Crystal	System	Method	Remark	Energy of segregation from the most favorable bulk Ru site (negative for exothermic segregation) [eV]
C atom in an interstitial site of the asymmetric 86° (8 -9 1 5)/(4 -3 -1 -15) GB in hcp Ru	site 17 of 84, sorted from most to least stable with an ML potential, 0.97 solute atoms nm⁻²	RPBE	not checked against measurements	-1.04